Computed values

## amorphous Ga2O3, O atom (bonded to 3 Ga; 2.82 Å from the defect) at an O vacancy (charge +2; the missing O was bonded to 4 Ga; nearest metals Ga at 2.1 Å, Ga at 2.2 Å, Ga at 2.3 Å, Ga at 2.5 Å and Ga at 3.4 Å)
r2SCAN results
remark: not checked against measurements; a learned potential made the glass; without the cell's charged background, about 0.2 eV higher per unit of positive charge; with the core hole its sign may differ
O 1s binding energy shift in the initial-state approximation, relative to the O mean in the pristine film: 0.37 eV
initial-state oxygen 1s core-electron binding energy minus that of the same atom without the defect: 0.33 eV

## amorphous indium gallium oxide with an atomic In:Ga ratio of 1:1, O atom (bonded to 1 In and 2 Ga; 3.46 Å from the defect) at an O vacancy holding two H (charge +2; as one H on metal and a hydroxyl; the missing O was bonded to 3 In and 1 Ga; nearest metals In at 2.0 Å, In at 2.2 Å, Ga at 2.4 Å, In at 2.8 Å and In at 3.8 Å)
r2SCAN results
remark: not checked against measurements; a learned potential made the glass; without the cell's charged background, about 0.2 eV higher per unit of positive charge; with the core hole its sign may differ
O 1s binding energy shift in the initial-state approximation, relative to the O mean in the pristine film: -0.34 eV
initial-state oxygen 1s core-electron binding energy minus that of the same atom without the defect: 0.12 eV

## amorphous indium gallium oxide with an atomic In:Ga ratio of 1:5, O atom (bonded to 1 In and 2 Ga; 3.64 Å from the defect) at an O vacancy holding two H (charge +2; as one H on metal and a hydroxyl; the missing O was bonded to 3 Ga; nearest metals Ga at 1.8 Å, Ga at 2.1 Å, Ga at 2.1 Å, Ga at 3.1 Å and Ga at 3.6 Å)
r2SCAN results
remark: not checked against measurements; a learned potential made the glass; without the cell's charged background, about 0.2 eV higher per unit of positive charge; with the core hole its sign may differ
O 1s binding energy shift in the initial-state approximation, relative to the O mean in the pristine film: 0.55 eV
initial-state oxygen 1s core-electron binding energy minus that of the same atom without the defect: 0.70 eV

## amorphous InGaZnO_x (In/Ga/Zn molar ratio 2/3/1), O atom (bonded to 1 In, 1 Ga and 1 Zn; 3.64 Å from the defect) at an O vacancy (charge 0; the missing O was bonded to 2 In, 1 Ga and 1 Zn; nearest metals In at 1.9 Å, Ga at 2.2 Å, Zn at 2.4 Å, In at 2.8 Å and Ga at 3.5 Å)
r2SCAN results
remark: not checked against measurements; a learned potential made the glass; with the core hole its sign may differ
O 1s binding energy shift in the initial-state approximation, relative to the O mean in the pristine film: -0.40 eV
initial-state oxygen 1s core-electron binding energy minus that of the same atom without the defect: 0.02 eV

## amorphous indium zinc oxide with an atomic In:Zn ratio of 1:3, O atom (bonded to 1 In and 3 Zn; 3.63 Å from the defect) at an O vacancy (charge +2; the missing O was bonded to 1 In and 3 Zn; nearest metals Zn at 2.1 Å, Zn at 2.1 Å, In at 2.5 Å, Zn at 2.8 Å and In at 3.3 Å)
r2SCAN results
remark: not checked against measurements; a learned potential made the glass; without the cell's charged background, about 0.2 eV higher per unit of positive charge; with the core hole its sign may differ
O 1s binding energy shift in the initial-state approximation, relative to the O mean in the pristine film: 0.26 eV
initial-state oxygen 1s core-electron binding energy minus that of the same atom without the defect: 0.04 eV

## amorphous indium zinc oxide with an atomic In:Zn ratio of 1:5, O atom (bonded to 4 Zn; 3.71 Å from the defect) at an O vacancy (charge +2; the missing O was bonded to 2 In and 2 Zn; nearest metals Zn at 2.0 Å, In at 2.4 Å, Zn at 2.6 Å, In at 2.9 Å and Zn at 3.3 Å)
r2SCAN results
remark: not checked against measurements; a learned potential made the glass; without the cell's charged background, about 0.2 eV higher per unit of positive charge; with the core hole its sign may differ
O 1s binding energy shift in the initial-state approximation, relative to the O mean in the pristine film: 0.42 eV
initial-state oxygen 1s core-electron binding energy minus that of the same atom without the defect: 0.34 eV

## amorphous indium gallium oxide with an atomic In:Ga ratio of 2:1, O atom (bonded to 4 In; 3.52 Å from the defect) at an O vacancy holding one H (charge +1; as H on metal; the missing O was bonded to 2 In and 1 Ga; nearest metals Ga at 1.9 Å, In at 2.1 Å, In at 2.7 Å, In at 3.3 Å and In at 3.5 Å)
r2SCAN results
remark: not checked against measurements; a learned potential made the glass; without the cell's charged background, about 0.2 eV higher per unit of positive charge; with the core hole its sign may differ
O 1s binding energy shift in the initial-state approximation, relative to the O mean in the pristine film: -0.40 eV
initial-state oxygen 1s core-electron binding energy minus that of the same atom without the defect: 0.01 eV

## amorphous InGaZnO_x (In/Ga/Zn molar ratio 3/1/1), O atom (bonded to 4 In; 2.91 Å from the defect) at an O vacancy with one H 3.9 Å away (charge +1; as H on metal; the missing O was bonded to 1 In and 3 Zn; the metals nearest to the vacant site are Zn at 2.0 Å, Zn at 2.1 Å, Zn at 2.4 Å, In at 2.5 Å and In at 3.0 Å)
r2SCAN results
remark: not checked against measurements; a learned potential made the glass; without the cell's charged background, about 0.2 eV higher per unit of positive charge; with the core hole its sign may differ
O 1s binding energy shift in the initial-state approximation, relative to the O mean in the pristine film: 0.54 eV
initial-state oxygen 1s core-electron binding energy minus that of the same atom without the defect: 0.04 eV

## amorphous In2O3, O atom (bonded to 3 In; 2.86 Å from the defect) at an O vacancy holding one H (charge -1; as H on metal; the missing O was bonded to 3 In; nearest metals In at 1.7 Å, In at 1.9 Å, In at 2.2 Å, In at 3.3 Å and In at 3.7 Å)
r2SCAN results
remark: not checked against measurements; a learned potential made the glass; the structure isn't a minimum in HSE06; it may ionize in a larger cell; metals trap two of the electrons, and in HSE06 such forms are almost never as stable as charge +1; without the cell's charged background, about 0.2 eV higher per unit of positive charge; with the core hole its sign may differ
O 1s binding energy shift in the initial-state approximation, relative to the O mean in the pristine film: 0.10 eV
initial-state oxygen 1s core-electron binding energy minus that of the same atom without the defect: 0.15 eV

## amorphous InGaZnO_x (In/Ga/Zn molar ratio 1/4/1), O atom (bonded to 1 In and 2 Ga; 2.74 Å from the defect) at interstitial H (charge -1; as H on metal; nearest metals Zn at 1.7 Å, In at 1.8 Å, Ga at 2.8 Å, Ga at 2.9 Å and Ga at 3.4 Å)
r2SCAN results
remark: not checked against measurements; a learned potential made the glass; usually not the lowest form at this charge; without the cell's charged background, about 0.2 eV higher per unit of positive charge; with the core hole its sign may differ
O 1s binding energy shift in the initial-state approximation, relative to the O mean in the pristine film: -0.51 eV
initial-state oxygen 1s core-electron binding energy minus that of the same atom without the defect: -0.28 eV

## amorphous InGaZnO_x (In/Ga/Zn molar ratio 3/1/2), O atom (bonded to 2 In and 2 Zn; 2.93 Å from the defect) at an O vacancy (charge +2; the missing O was bonded to 2 In and 1 Zn; nearest metals Zn at 2.2 Å, In at 2.3 Å, In at 2.4 Å, Zn at 2.7 Å and In at 3.0 Å)
r2SCAN results
remark: not checked against measurements; a learned potential made the glass; includes a lasting rearrangement of the glass; without the cell's charged background, about 0.2 eV higher per unit of positive charge; with the core hole its sign may differ
O 1s binding energy shift in the initial-state approximation, relative to the O mean in the pristine film: -0.24 eV
initial-state oxygen 1s core-electron binding energy minus that of the same atom without the defect: 0.23 eV

## amorphous In-Ga-Zn oxide (In:Ga:Zn = 1:3:2), O atom (bonded to 1 Ga and 3 Zn; 2.96 Å from the defect) at an O vacancy (charge 0; the missing O was bonded to 1 Ga and 3 Zn; nearest metals Zn at 1.2 Å, Ga at 1.4 Å, Zn at 3.0 Å, Zn at 3.2 Å and Ga at 3.2 Å)
r2SCAN results
remark: not checked against measurements; a learned potential made the glass; includes a lasting rearrangement of the glass; with the core hole its sign may differ
O 1s binding energy shift in the initial-state approximation, relative to the O mean in the pristine film: 0.37 eV
initial-state oxygen 1s core-electron binding energy minus that of the same atom without the defect: 0.01 eV